DFT results

Calculations on Si (#12) (+3.6% biaxial strain in the (010) plane) with rSCAN yield a harmonic average of the effective mass of holes over crystal directions of 0.256 mₑ. Experiment gives unstrained Si (phase not stated) a hole mass of 0.16 m_e (smallest effective mass).

With PBEsol, we obtain for PbZn3SSe3 (Pmm2) (+1.5% uniaxial strain along [010], other dimensions held) (remark: doubtful) a harmonic average of the effective mass of holes over crystal directions of 0.704 mₑ.

With PBEsol, we obtain for Sn₂Zn₃Te₂O₃ (#1) a harmonic average of the effective mass of holes over crystal directions of 0.267 mₑ, an isotropic shear modulus μ (Hill approximation) of 18.22 GPa, a VRH Young's modulus of 48.53 GPa, a Poisson's ratio (Voigt–Reuss–Hill average) of 0.332 and a longitudinal sound speed in the polycrystalline material of 3.443 km s⁻¹.

Calculations on rocksaline MgMoN₂ with optB88-vdW yield a harmonic average of the effective mass of holes over crystal directions of 0.436 mₑ.

Calculations on SbNSe (#14) (+2% biaxial strain in the (001) plane, other dimensions held) with optB88-vdW yield a harmonic average of the effective mass of holes over crystal directions of 0.324 mₑ.

With rSCAN, we obtain for the magnesium lead sulfide MgPb₃S₄ (#12) (+2% biaxial strain in the (001) plane) a harmonic average of the effective mass of holes over crystal directions of 0.273 mₑ.

With mBJ, we obtain for Ga₂Al₃AsSb₄ (#8) (+1% uniaxial strain along [010]) a harmonic average of the effective mass of holes over crystal directions of 0.214 mₑ.

With PBEsol, we obtain for the silver iridium sulfide AgIrS₂ (#164) (remark: doubtful) a harmonic average of the effective mass of holes over crystal directions of 0.332 mₑ.

With PBEsol, we obtain for ZnGaAlS4 (I-4) a harmonic average of the effective mass of holes over crystal directions of 0.497 mₑ.

Calculations on C₈H₄N₂S₂ (#14) (at 6 GPa) with r2SCAN+D3(BJ) yield a harmonic average of the effective mass of holes over crystal directions of 1.615 mₑ.

Calculations on rhombohedral LaAlO₃ (#167) with PBEsol+D3(BJ) (remark: doubtful) yield a harmonic average of the effective mass of holes over crystal directions of 1.605 mₑ.

With r2SCAN+rVV10, we obtain for C5H4N2O3S2 (P-1) (at 4 GPa) a harmonic average of the effective mass of holes over crystal directions of 1.440 mₑ.

With mTASK, we obtain for CSe2 (Pnma) a harmonic average of the effective mass of holes over crystal directions of 1.337 mₑ.

Calculations on C₁₀H₃Br₂Cl₂IN₂ (#1) with r2SCAN+rVV10 (remark: doubtful) yield a harmonic average of the effective mass of holes over crystal directions of 8.096 mₑ.

Calculations on the sodium lithium vanadium sulfide NaLiV₂S₄ (#164) (on the lattice of NaLiTa2S4) with r2SCAN (remark: doubtful: the gap is so narrow that the bands may be inverted) yield a harmonic average of the effective mass of holes over crystal directions of 1.102 mₑ.

With PBEsol, we obtain for Sr₄As₂ClBr (#2) (P-1 order) (remark: doubtful: it relaxed to a cell whose proportions differ from the given one's by over 8%) a harmonic average of the effective mass of holes over crystal directions of 0.547 mₑ and a total-energy difference E − E(ordered P2/m) of -0.347 meV atom⁻¹.

With PBEsol, we obtain for the lead molybdenum oxide Pb₂MoO₅ (#107) a harmonic average of the effective mass of holes over crystal directions of 0.931 mₑ.

With PBEsol, we obtain for the radium strontium telluride Ra₄SrTe₅ (#166) a harmonic average of the effective mass of holes over crystal directions of 0.365 mₑ.

Calculations on the calcium carbide Ca₂C₃ (#58) with r2SCAN yield a harmonic average of the effective mass of holes over crystal directions of 1.377 mₑ.

Calculations on Cs8AgAuBr6 (Immm) with PBEsol (remark: doubtful) yield a harmonic average of the effective mass of holes over crystal directions of 1.747 mₑ.

With r2SCAN, we obtain for the cesium nickel chloride Cs₂NiCl₅ (#123) a harmonic average of the effective mass of holes over crystal directions of 0.970 mₑ, an isotropic shear modulus μ (Hill approximation) of 9.00 GPa, a VRH Young's modulus of 22.14 GPa, a highest spin moment of any atom of 0.808 μ_B, a Poisson's ratio (Voigt–Reuss–Hill average) of 0.231 and a longitudinal sound speed in the polycrystalline material of 2.832 km s⁻¹.

Calculations on Cd2STe (I-42d) with PBEsol yield a harmonic average of the effective mass of holes over crystal directions of 0.196 mₑ.

With HSE12, we obtain for C₂H₆Zn (#14) (remark: doubtful) a harmonic average of the effective mass of holes over crystal directions of 2.733 mₑ.

Calculations on the gold scandium oxide AuScO₂ (#166) (on the lattice of AgScO2) with r2SCAN+D3(BJ) yield a harmonic average of the effective mass of holes over crystal directions of 0.398 mₑ.